First-principles data

Formula; Space group; Theory; Mean surface energy of the equilibrium morphology [J m-2]; Largest {hkl} Wulff area fraction [%]; Flatness of the Wulff polyhedron; Elongation of the equilibrium crystal shape; Sphericity (Wulff construction); Energy of formation for a particle 5 nanometres in size [eV per atom]
sodium cuprate(III); Cmcm; r2SCAN+U; 0.45; 72; 2.2; 2; 0.71; -1.070